Simulation summary

[HISS+SOC] CdHg2SeTe2 in Cmc21, (100) surface, 20.2 Å film: theoretical min. direct gap = 1.090 eV
[HSE06 hybrid DFT] KAg2VO4 in I-42m: theoretical E_gap = 2.77 eV
[HSE06 hybrid DFT] rhombohedral Mg-Rh-Ni compound Mg4Rh3Ni in No. 166, neutral antisite rhodium on the nickel sublattice (RhNi), pure-element reservoirs, 32-atom supercell (remark: doubtful: it includes the strain energy of another functional's geometry): formation energy = -0.64 eV
[r2SCAN+D3(BJ)] CaPS3 in R-3, sheet, 1 layer: me* = 0.63 m_0
[DFT (PBEsol)] Mn2FePd3Ni3 in R32 (remark: not the ground state): theoretical E_gap = 0.00 eV
[DFT (PBEsol)] Ti3Ir2Sn3 in P-62m, Sc substituting for Ti, 1 in 9: substitutional energy = -0.44 eV
[HSE06 hybrid DFT] tetragonal yttrium zirconium germanide (YZrGe) in No. 129, (1 0 0) facet, slab thickness = 4.1 Å: theoretical E_gap = 0.00 eV
[PBEsol+DMFT] tetragonal Mn-Fe compound Mn3Fe4 in No. 139, (0 0 1) facet, slab thickness = 9.8 Å: largest local d moment surviving at long times in the paramagnet = 3.907 μB, maximum instantaneous local moment of a d shell = 3.997 μB
[r2SCAN+rVV10] monoclinic cobalt aluminum silicide (CoAlSi) in No. 11 (remark: doubtful: the average over energy may be far from the value at the Fermi level itself, and can even change the other way): density of states within about 0.4 eV of the Fermi energy = 0.424 states/eV per atom
[r2SCAN+D3(BJ)] monoclinic strontium silver gold oxide (Sr2AgAuO4) in No. 12, neutral fluorine at an interstitial site (F_i), supercell of 24 atoms (remark: doubtful: the moment doesn't fit the electron count, so bands are partly filled on this k-mesh): theoretical widest DOS gap near the Fermi level EF = 1.514 eV, theoretical gap between the highest occupied and lowest unoccupied levels = 0.000 eV
[PET-OMAD-S (machine-learned potential)] SrPbGeSe4 in Ama2: cell volume per atom = 27.8 A^3/atom
[PBEsol+D3(BJ)] Sr2CdAs2 in Cmc21, (100) surface, 8.8 Å film: CBM depth below vacuum = 3.35 eV
[r2SCAN+D3(BJ)] Pt5SSe4Te5 in P3m1: a-axis lattice constant = 3.883 angstrom, cell parameter along the c axis = 25.65 angstrom
[r2SCAN meta-GGA] BaPbCl4 in P4/mmm, neutral Cl vacancy, 24-atom cell: total spin moment per cell = 1 μB, largest local spin magnetic moment μ_spin = 0.126 μB
[r2SCAN+rVV10] cubic Hf-Pd-Ag-In compound HfPdAgIn in No. 216, (1 1 0) facet, slab thickness = 9.3 Å: density of states within about 0.2 eV of the Fermi energy = 0.629 states/eV per atom
[r2SCAN meta-GGA] cubic Ni-Ga-Sn compound NiGaSn in No. 216, neutral tin self-interstitial (Sn_i), supercell of 24 atoms: density of states within about 0.4 eV of the Fermi energy = 0.326 states/eV per atom